{"compound": "CuGeTeO6", "space_group": "Pc", "method": "r2SCAN meta-GGA", "energy of formation [eV per atom]": -1.19}
{"compound": "mercury chromium selenide", "space_group": "P63mc", "method": "r2SCAN meta-GGA", "energy of formation [eV per atom]": -0.64}
{"compound": "Rb2CoS2", "space_group": "Ibam", "method": "DFT (PBE)", "energy of formation [eV per atom]": -0.78}
{"compound": "Na3TlBi2", "space_group": "I41/amd", "method": "r2SCAN meta-GGA", "energy of formation [eV per atom]": -0.35}
{"compound": "Th2C", "space_group": "Pmmn", "method": "r2SCAN meta-GGA", "energy of formation [eV per atom]": -0.27}
{"compound": "LuIrBe", "space_group": "I41md", "method": "r2SCAN meta-GGA", "energy of formation [eV per atom]": -0.72}
{"compound": "LiFeF4", "space_group": "P2/c", "method": "r2SCAN+U", "energy of formation [eV per atom]": -2.82}
{"compound": "SrCu2SiS4", "space_group": "I-42m", "method": "r2SCAN+rVV10", "energy of formation [eV per atom]": -1.04}
{"compound": "Cs12Ag2S5", "space_group": "P-1", "method": "DFT (PBE)", "energy of formation [eV per atom]": -0.76}
{"compound": "BiSbAs2", "space_group": "R3m", "method": "r2SCAN meta-GGA", "energy of formation [eV per atom]": -0.01}
{"compound": "cotunnite-type strontium chloride", "space_group": "Pnma", "method": "DFT (PBE)", "energy of formation [eV per atom]": -2.52, "measured": "SrCl2 (Fm-3m): formation enthalpy -828.4 kJ/mol, or -2.862 eV/atom (298 K)"}
{"compound": "calcium hafnate", "space_group": "Pnma", "method": "r2SCAN+rVV10", "energy of formation [eV per atom]": -3.64, "measured": "formation enthalpy -425.1 kcal/mol, or -3.687 eV/atom (298 K)"}